[DFT-PBEsol] Zr2N (P42/mnm, no. 136): electrical resistivity of a square nanowire 8 nm wide at 300 K = 21.6 μΩ·cm
[DFT-r2SCAN] Zr4Cd2O (C2/m, no. 12): average volume per atom = 19 Å³/atom
[r2SCAN+rVV10] EuDyCuS3 (Pnma, no. 62): shear modulus = 39 GPa, Young's modulus = 97 GPa
[DFT-r2SCAN] Ru3SnC (Pm-3m): calculated electronic band gap = 0.0 eV
[Meep, on r2SCAN] La2RhCu (P21/m, no. 11): extinction ratio of the wire grid at 193 nm = 11.9 dB, wire grid polarizer transmission (193 nm) = 26 %
[Boltzmann equation in the hybrid HSE06, with Si's mass set to 75] Y2SiTe (R-3m, no. 166), temperature: 300, mass of: Si, mass: 75.0 (remark: without scattering by electrons; metallic, and in good metals electrons carry most of the heat; the lattice part leaves out scattering by electrons, so may be too high): average lattice thermal conductivity at 300 K from the Boltzmann transport equation (HSE06, mass of one element changed) = 12.55 W/m·K, lattice thermal conductivity along the most conductive direction at 300 K from the Boltzmann transport equation (HSE06, atomic mass of one element changed) = 12.58 W/m·K, lattice thermal conductivity along the least conductive direction at 300 K (BTE, HSE06, atomic mass of one element changed) = 12.54 W/m·K, phonon thermal conductivity anisotropy (highest/lowest direction) at 300 K from the Boltzmann equation in HSE06, with mass substitution on one element = 1.00, average κ_L without isotope scattering at 300 K (HSE06 BTE, one element's mass modified) = 13.12 W/m·K, lattice thermal conductivity along the a axis at 300 K from the Boltzmann transport equation using HSE06, with the mass of one element altered = 12.54 W/m·K
[DFT-HSE06] CsAuCl4 (C2/c): calculated direct band gap = 3.06 eV
[DFT-r2SCAN] CsBaNbS4 (P21/m, no. 11): shear modulus = 5 GPa, Young's modulus = 15 GPa
[HSE06, without spin-orbit coupling] brownmillerite dicalcium aluminate, wavelength: 193, thickness: 2000, diameter: 80, bias: 5, gap: HSE06, bands: semilocal, electron mobility: 18 (remark: with an input set by hand): calculated photodiode band gap = 5.31 eV
[r2SCAN+DMFT at 600 K with a fixed double counting, paramagnetic, from the conductivity under 0.5 eV] Fe3Ge (Pm-3m, no. 221), double counting: fixed, kelvin: 600, wavelength: 300: effective plasma frequency ω_p from the DMFT optical spectral weight below 0.5 eV = 4.31 eV
[DFT-r2SCAN] Y2Co17 (R-3m), (01-12) surface: specific surface energy = 2.2 J/m^2
[DFT-r2SCAN] Re2C (R3m, no. 160): average volume per atom = 12 Å³/atom
[r2SCAN+rVV10] zircon-type lanthanum vanadate: shear modulus = 34 GPa, Young's modulus = 93 GPa
[r2SCAN+rVV10] Na2Cu2HfS4 (C2/m, no. 12): calculated electronic band gap = 0.2 eV
[DFT-r2SCAN] Y2InSn3 (Amm2): density ρ = 6.87 g/cm3, formation energy ΔE_cp relative to the most competing phases = 25 meV/atom, E_coh = 4.02 eV per atom, Fermi-level density of states = 0.52 per eV per atom
[DFT-r2SCAN] zirconium monotelluride (ZrTe) (P-6m2, no. 187): density ρ = 7.49 g/cm3, formation energy ΔE_cp relative to the most competing phases = -26 meV/atom, E_coh = 5.02 eV per atom, Fermi-level density of states = 0.12 per eV per atom
[DFT-r2SCAN] HfSnO4 (Cmmm, no. 65) (remark: without LO-TO splitting): highest-frequency Γ mode without LO–TO splitting = 778 cm⁻¹
[r2SCAN, for the best-conducting or the mean polarisation] Ta2Se (P4/nmm, no. 129) (remark: above a zero of ε1 at 0.87 eV that is too damped to count): lowest plasmon energy for the most conductive or the average polarisation = 22.11 eV
[r2SCAN+rVV10] Ba8In8O19 (Cm, no. 8): average volume per atom = 17 Å³/atom
[DFT-HSE06] Y3GaS6 (Cmc21), temperature: 300: BTE-predicted c-direction phonon thermal conductivity κ_ph at 300 K in HSE06 = 3.84 W/m·K
[DFT-HSE06] magnesium thiogallate (MgGa2S4) (C2/c, no. 15): calculated direct band gap = 3.22 eV
[DFT-PBEsol] (10-17) ScHf2NbCo8 surface (R3m, no. 160), without spin polarization: specific surface energy = 2.7 J/m^2
[r2SCAN+rVV10] dicesium pentasulfide (Cs2S5) (P212121, no. 19): shear modulus = 6 GPa, Young's modulus = 17 GPa
[HSEsol] chalcopyrite BeSiAs2 (I-42d): calculated electronic band gap = 1.6 eV